Simulation summary

r2SCAN run on ordered In1.5Ga0.5O3 (space group R-3), (10-11) facet, terminated by a half-occupied layer of Ga, with O beneath finished: surface energy = 1.91 J/m²
r²SCAN with HSE06 band edges run on Ba2HfTiO6 (space group P4mm), Ba vacancy defect finished: unpaired electrons (charge +2) = 0.00, unpaired electrons (charge +1) = 1, unpaired electrons (charge 0) = 0.00, unpaired electrons (charge -2) = 0.00
r²SCAN with HSE06 band edges run on CaB2C2 (space group I4/mcm), Si at the B position finished: transition level above valence band (+1/0) = 0.97 eV, transition level below conduction band (+1/0) = 0.03 eV
HSE06 run on Si, migration of the Pt interstitial, diamond-cubic, q=0 finished: migration barrier (in all three dimensions) = 0.28 eV
r2SCAN run on Co2Ni (space group Cmcm), (001) facet, Co2Ni-terminated, with Co2Ni beneath finished: work function = 4.96 eV
r2SCAN run on TmTaO4 (space group P2/c), (010) surface, ending in 2 O over Tm finished: outer atoms move out from slab middle (O) = -0.01 Å
r²SCAN+rVV10 run on K2Mg2AsP (space group P4mm), self-trapped electron polaron (remark: no self-trapped carrier was found) finished: trapping energy = 0.00 eV
r²SCAN+rVV10 run on Ca2Al2Se5 (space group P-3m1) finished: layer strain when freed = 0.0 %, layer spacing in the crystal = 16.67 Å, shortest contact between layers = 4.02 Å